Calculated properties

Task: estimate the r2SCAN+rVV10 and r2SCAN result for Tl3NbSe4 in I-43m.
Answer: longitudinal piezoelectric e constant maximised over direction 0.54 C m⁻², hydrostatic piezoelectric strain coefficient (magnitude) 0.0 pC/N, longitudinal piezoelectric g constant maximised over direction 324 mV m/N, largest electromechanical coupling k_t² 5.5 %, maximum effective transverse piezoelectric coefficient e31,f 0.90 C m⁻² and highest piezoelectric harvester figure of merit 4.4 GPa

Q: What does r2SCAN+U and HSE06 give for LiNbO3-type nickel titanate?
A: The longitudinal piezoelectric e constant maximised over direction is 2.75 C m⁻², the maximum longitudinal piezoelectric strain constant is 16.0 pC/N, the largest shear component of the piezoelectric strain tensor is 32.4 pC/N, the hydrostatic piezoelectric strain coefficient (magnitude) is 5.3 pC/N, the longitudinal piezoelectric g constant maximised over direction is 65.9 mV m/N and the largest electromechanical coupling k_t² is 12.0 %.